DFT results

crystal; symmetry; system; method; remark; result
magnesium- and hafnium-codoped wurtzite AlN, with 8.33% and 8.33% of cation sites occupied, respectively; -; (0001) film at +2% biaxial strain, one quasi-random Al40Mg4Hf4N48 cell, uniform polarization reversal through the layered hexagonal structure; HSE06 on r2SCAN+rVV10 geometries; not checked against measurements; activation barrier for ferroelectric switching 193.1 meV per formula unit
amorphous SiO2 with 4.1 OH/nm²; -; "band of the Si-O stretch of OH bonded to Si (mixed with the bend of OH bonded to Si; motion of the slab's own bonds; the higher in wavenumber of 2 such; one mode per cell) at the reacting site before the step O-H* + SiMe3(OEt) → O-SiMe2(OEt)* + CH4, 1.5 nm² cell"; PBEsol; "not checked against measurements; one small patch, and a learned potential made the glass"; out-of-plane IR intensity per cell 0.0 km/mol
a-InGaZnO (In:Ga:Zn = 2:1:3); -; "Zn atom (bonded to 5 O; to 4 O without the defect; 2.38 Å from the defect) at interstitial H (charge +1; as a hydroxyl; nearest metals Zn at 2.4 Å, Ga at 2.4 Å, In at 2.4 Å, Zn at 2.6 Å and In at 2.7 Å)"; LAK on r2SCAN geometries; "such values missed their lab check; a learned potential made the glass; includes a lasting rearrangement of the glass"; electric quadrupole interaction constant C_Q(⁶⁷Zn) 25.9 MHz
amorphous In-Ga oxide (In:Ga = 1:1); -; "In atom (with a share of the trapped electrons; neighbours O at 2.02, 2.09 and 2.23 Å; nearest metal Ga at 2.69 Å; 1.57 Å from the defect) at an O vacancy holding one H (charge -1; as H on metal; the missing O was bonded to 3 In and 1 Ga; nearest metals In at 1.6 Å, Ga at 1.7 Å, In at 2.4 Å, In at 2.4 Å and Ga at 3.6 Å)"; r2SCAN; "not checked against measurements; a learned potential made the glass; metals trap two of the electrons, and in HSE06 such forms are almost never as stable as charge +1; without the cell's charged background, about 0.2 eV higher per unit of positive charge; with the core hole its sign may differ"; "In 1s BE shift (initial state only) vs. mean In BE of the defect-free film 0.38 eV; initial-state In 1s core-level shift (CLS) from the same atom's binding energy in the pristine structure 0.17 eV"
α-aluminium oxide; -; interstitial Fe atom, net spin 1 μB at charge -1 and 2 μB at charge -2; DD-r2SCAN; "one charge is never the lowest (negative U); the spin is unsure"; "generalized coordinate change ΔQ, charge states -1/-2 6.38 amu^½ Å; largest atomic displacement between the -1 and -2 charge states 0.69 Å"
quartz-type germanium oxide; -; Y incorporated on the Ge sublattice, charge +1, spin 1, about C1 symmetry, nucleus: O with 1 Ge at 1.70 Å and 1 Y at 2.01 Å, 3.03 Å from the atom with the most spin; DD-PBE0 on HSE06 geometries; "a lower, rearranged state exists; the ground state is unsure"; "isotropic ¹⁷O HFCC -1.40 MHz; anisotropic ¹⁷O hyperfine coupling constant b (A∥ = a + 2b) -1.36 MHz; quadrupolar coupling constant χ of oxygen-17 -5.36 MHz; local spin population from Voronoi analysis 0.013 electrons"
cubic Y2O3; Ia-3; Al on Y's site next to F on O's site, charge +1, on the Y site with 6 O at 2.25 to 2.33 Å, atom: Y with 5 O at 2.21 to 2.41 Å and 1 F at 2.31 Å, 2.3 Å from the defect; HSE06 ΔSCF on r2SCAN geometries; such values missed their lab check, which had only other elements; "ΔEB(Y 3d) relative to the same site in the perfect lattice 0.72 eV; Y 3d BE shift referenced to the mean over Y sites in the pristine host 0.80 eV"
amorphous In-Ga-Zn oxide (In:Ga:Zn = 2:2:1); -; "O atom (of a hydroxyl; neighbours Zn at 2.04 Å (which has 5 O), In at 2.23 Å (6 O), In at 2.38 Å (7 O); H at 0.970 Å; 0.97 Å from the defect) at interstitial H (charge +1; as a hydroxyl; nearest metals In at 2.5 Å, In at 2.7 Å, In at 2.7 Å, In at 2.7 Å and Zn at 2.7 Å), 1 eV broadening, energy scale calibrated to ZnO's measured peak"; LAK with a full core hole on r2SCAN geometries; "such values missed their lab check; a learned potential made the glass; includes a lasting rearrangement of the glass"; "oxygen K-edge XAS onset (0.25 Mb cross-section threshold) 533.54 eV; absorption-weighted mean photon energy ⟨E⟩ at the O K edge from 528 to 548 eV 539.49 eV; location of the 1st of 2 maxima in the O K-edge absorption cross-section 536.7 eV; energy position of oxygen K-edge XANES peak 2 of 2 541.5 eV"
cubic C (carbon); Fd-3m, #227; Pt on a lattice site, in its lowest form at each charge; r2SCAN; the spin is unsure; "trap level Et − Ev (+/0) 2.05 eV; pressure derivative of the (+1/0) level position above the valence-band maximum 3 meV/GPa; pressure coefficient of the depth of the (+1/0) charge transition level below the conduction band edge 2 meV/GPa"
O vacancy near the interface of orthorhombic HfO2(100) on amorphous Al2O3; -; 0.8 Å into the orthorhombic HfO2 from interface 1, at a site bonded to 1 Al + 2 Hf; HSE06; "one site in one model; this method missed its lab check"; "vertical charge transition level (0 → -1, at the charge-0 geometry) above the valence band edge of orthorhombic HfO2 6.29 eV; Franck-Condon relaxation energy in charge state -1 after the vertical transition from 0 0.78 eV; vertical charge transition level (-1 → 0, at the charge--1 geometry) above the valence band edge of orthorhombic HfO2 4.44 eV; Franck-Condon relaxation energy in charge state 0 after the vertical transition from -1 1.06 eV; offset ΔQ of the potential energy minima in the configuration coordinate diagram, 0/-1 3.7 amu^½ Å"
amorphous HfO2 at zero adsorbate coverage; -; etch step NF3(g) → 2 F (each on 1 Hf) + NF (on 1 O), with the surface's Hf-O parted (NF3 breaking its N-F bond), 1.19 nm² cell; RPBE//r2SCAN+rVV10; "not checked against measurements; one patch of a glass that a learned potential made"; "E(TS) − E(adsorbed state) 0.09 eV; ETS relative to the separated reactants 0.24 eV; activation energy of the reverse reaction 4.23 eV; effective activation energy Ea,eff (largest uphill climb from any state to a later one) 0.24 eV"
amorphous gallium zinc oxide with an atomic Ga:Zn ratio of 2:1; -; "Zn atom (bonded to 4 O; 3.61 Å from the defect) at interstitial H (charge +1; as a hydroxyl; nearest metals Ga at 2.4 Å, Zn at 2.5 Å, Ga at 2.5 Å, Ga at 2.6 Å and Zn at 3.3 Å)"; HSE06 on r2SCAN geometries; "such values missed their lab check; a learned potential made the glass; the sign means little, as η is near 1"; electric quadrupole interaction constant C_Q(⁶⁷Zn) 28.3 MHz
inward transport of boron atoms at the (110)-oriented tungsten surface; -; 1.8 B atoms/nm², from its most stable site up to 2.15 Å deep to that 2.15 to 4.3 Å deep; RPBE on rescaled rev-vdW-DF2 geometries; not checked against measurements; overall electronic energy barrier (w/o ZPVE) 2.57 eV
clean (100) surface of Si0.5Ge0.5 with a p(2×2) arrangement of buckled dimers; -; one impact of a neutral 35 eV Ar atom, incident along the normal, aimed at a point 0.1 Å from the highest Si atom, on a line that passes 0.10 Å from Si 0.9 Å below the top and 1.97 Å from Ge 3.1 Å below the top, slab at 0 K, depths below the host's highest atom, negative above it; r2SCAN molecular dynamics; "the slab is thin for this impact; one trajectory, not a mean"; "projectile depth after 38.6 fs 0.05 Å; projectile depth after 62.6 fs 0.08 Å; projectile depth after 111.4 fs -0.41 Å; projectile depth after 156.4 fs -1.19 Å; projectile depth after 204.4 fs -2.32 Å; projectile depth after 246.4 fs -3.45 Å"
the reaction NiCp(NO)* → Ni(cyclo[CCHCHCHCH])(NO)* + H* on Ni/Si-terminated NiSi(111) precovered with 4.3 I per nm²; -; 1.16 nm² cell; harmonic transition-state theory on rev-vdW-DF2; "this method missed its lab check on clean surfaces' barriers; the barrier may be too high, as the path starts above the reactants' lowest state; the layer rearranges into a higher form than its reference, and a lower one may exist; may be too fast, as any rise to the separated fragments isn't counted"; log10(reaction probability per collision from the gas) at 300 °C, site blocking by the layer ignored -4.9
reaction Mo((CH3)3CN)2(N(CH3)2)2* + H* → Mo((CH3)3CN)2(N(CH3)2)* + HN(CH3)2* on Si-terminated Mo3Si(110); -; -; rev-vdW-DF2; a lower path, on which other bonds change too, may exist; ZPE difference between transition state and initial state -0.08 eV
homogeneous gas reaction in which SiHCl3 and BBr3 swap ligands to yield SiHBrCl2 and BBr2Cl; -; -; r2SCAN-D4//ωB97X-D3(BJ); not checked against measurements; enthalpy change of the reaction at 298 K -4.3 kJ mol⁻¹
Al8SbAs7; F-43m; Nb on Al's site, an ordered alloy, on the 16e site with 4 As neighbours at a mean 2.48 Å; HSE06; less sure for a partly filled d or f shell; "trap level Et − Ev (+/0) 0.37 eV; donor ionization energy (+/0) 1.29 eV"
a-InGaZnO (In:Ga:Zn = 3:1:1); -; "O atom (bonded to 2 In and 1 Ga; 3.14 Å from the defect) at an O vacancy (charge 0; the missing O was bonded to 3 In; nearest metals In at 1.7 Å, In at 1.9 Å, In at 2.0 Å, In at 3.6 Å and Zn at 3.7 Å)"; LAK on r2SCAN geometries; "such values missed their lab check; a learned potential made the glass"; ¹⁷O quadrupole coupling constant (C_Q) 4.21 MHz
reaction Ir(CH2CHCH2)3* + O* → Ir(CH2CHCH2)2(CH2CHCH)* + OH* on the Ir(100) surface; -; -; optB88-vdW//rev-vdW-DF2; this method puts whole depositions too far uphill; ΔrE for separately adsorbed species -3.67 eV
interstitial Rh in amorphous Hf2Si2O5N2; -; mean over cells' lowest sites; DD-PBE0 on r2SCAN geometries; "not checked against measurements; a learned potential made the glass"; "trap level Et − Ev (2+/+) 2.18 eV; trap level Et − Ev (+/0) 2.90 eV; acceptor ionization energy (0/-) 3.11 eV"
Bi segregated at the Σ9 (114)[1-10] symmetric tilt grain boundary in bcc Mo; -; one solute atom per 0.84 nm²; r2SCAN; not checked against measurements; free surface segregation energy E_seg (bulk Mo substitutional reference, most stable site on either fracture surface, exothermic negative) -4.92 eV
reaction NiCp(NO)* → Ni(Cp)* + NO* on Ni-terminated δ-Ni2Si(100) (axes b < a < c) precovered with 5.7 CH3 per nm²; -; 1.05 nm² cell; r2SCAN+rVV10//rev-vdW-DF2; "the same calculation in rev-vdW-DF2 missed its lab check on clean surfaces' barriers; the layer rearranges into a higher form than its reference, and a lower one may exist; DFT didn't follow the whole path"; "transition-state energy relative to the adsorbed reactant 0.82 eV; ETS relative to the gas-phase reactant -0.95 eV"
T-phase (P42/nmc) ZrO2 (101) film with 6 layers of metal ions and vacuum on both sides; -; indexed on a 3.6 × 3.6 × 5.2 Å cell, with 2 H2O taken up on each face, doped with 2 Y for Zr and 1 O vacancy per 45 Å² cell, dopants in the second cation layer; r2SCAN+rVV10; "this method missed its lab check; includes a lasting rearrangement of the host"; E_seg (vs. film center, negative = favorable) -0.269 eV per Y
gas-phase formation of SiCl(CH3)2(OCH2CH3) and CH4 from SiCl(CH3)3 and CH3CH2OH by protonolysis; -; -; PBE0-D3(BJ)//ωB97X-D3(BJ); the same calculation in ωB97M-V missed its lab check on activation energies; ΔH‡ (298 K, singlet path, vs. separated reactants) 149.3 kJ mol⁻¹
bixbyite In2O3; Ia-3; Zn on In's site next to Zr on In's site, charge +1, spin 1/2, on the In site with 6 O at a mean 2.19 Å and the In site with 6 O at a mean 2.19 Å, about C1 symmetry, nucleus: O with 3 In at 2.17 to 2.27 Å, with the most spin; HSE06; -; "isotropic ¹⁷O HFCC -47.5 MHz; anisotropic ¹⁷O hyperfine coupling constant b (A∥ = a + 2b) -123 MHz; quadrupolar coupling constant χ of oxygen-17 -13.2 MHz; quadrupole asymmetry parameter 0.06; local spin population from Voronoi analysis 0.831 electrons; Ns↑ − Ns↓ in the atom's PAW sphere 0.012 electrons"
a-Si3N4 with 4.3 NH2/nm² and 4.3 NH/nm²; -; etch step (*N)3Si(NH2) + HF(g) → (*N)2SiF(NH2) + *NH (HF breaking the Si-N back bond, with a neighbouring group of the surface as the proton's relay), at the Si that starts bonded to N at 1.72, N at 1.75, N at 1.77 and N at 1.77 Å, whose 1.77 Å bond breaks, 1.16 nm² cell; r2SCAN+rVV10; "this method missed its lab check on barriers; a barrierless path may exist; a higher saddle may lie on the way; its edge-sharing tetrahedra may be unusually reactive; one patch of a glass that a learned potential made; one site of one small amorphous model; the saddle covers only a later part of the step; the surface is metastable, as it has a lower form"; "E_act (adsorbed reactants → TS) 2.10 eV; ETS (relative to separated reactants) 1.09 eV"
a-InGaZnO (In:Ga:Zn = 10:1:1); -; "In atom (bonded to 4 O; to 5 O without the defect; 2.14 Å from the defect) at an O vacancy with one H 2.7 Å away (charge -1; as H on metal; the missing O was bonded to 3 In; the metals nearest to the vacant site are Ga at 1.6 Å, In at 2.1 Å, In at 2.1 Å, In at 2.2 Å and In at 3.9 Å)"; HSE06 on r2SCAN geometries; "such values missed their lab check, which had only other elements; a learned potential made the glass; it may ionize in a larger cell; metals trap two of the electrons, and in HSE06 such forms are almost never as stable as charge +1"; QCC C_Q for In-115 220 MHz
AlN (aluminium nitride); -; C–Zn defect pair (C_N–Zn_Al), charge -1, spin 1/2, about C3v symmetry, nucleus: N with 4 Al at 1.88 to 1.92 Å, 2.97 Å from the atom with the most spin, mean of 3 alike; HSE06; -; "isotropic ¹⁴N hfcc 6.00 MHz; dipolar hyperfine coupling T of ¹⁴N (A∥ = A_iso + 2T) 1.88 MHz; ¹⁴N NQCC 0.11 MHz; quadrupole asymmetry parameter 0.09; local spin population from Voronoi analysis 0.034 electrons; Ns↑ − Ns↓ in the atom's PAW sphere 0.002 electrons"
amorphous indium gallium oxide with an atomic In:Ga ratio of 1:5; -; "O atom (bonded to 3 Ga; 2.67 Å from the defect) at an O vacancy (charge +2; the missing O was bonded to 3 Ga; nearest metals Ga at 2.1 Å, Ga at 2.5 Å, Ga at 2.8 Å, Ga at 3.1 Å and Ga at 3.2 Å)"; LAK on r2SCAN geometries; "such values missed their lab check; a learned potential made the glass"; ¹⁷O quadrupole coupling constant (C_Q) 5.52 MHz
C diffusion along the coincidence interface of Mo(001) with TiN(001); -; matched at 8:9 surface cells, rotated by 45°, TiN strained by -0.7% and -0.7%; PBEsol; "the same calculation in r2SCAN missed its lab check; an idealized interface"; "Q along [010] (formation + migration) 2.20 eV; Q along [-100] (formation + migration) 2.20 eV; activation energy in the easiest direction minus the bulk value 0.87 eV; effective boundary activation energy with segregation, Qgb + E_seg, minus the bulk activation energy (lowest-Q direction) -1.42 eV"
alpha-stannous oxide; P4/nmm, #129; In–vacancy defect pair (In_Sn–V_O), charge +1, atom: O with 3 Sn at 2.15 to 2.26 Å and 1 In at 2.41 Å, 2.4 Å from the defect; HSE06 ΔSCF on r2SCAN geometries; such values missed their lab check; O 1s core-level binding energy shift from the defect-free crystal 0.04 eV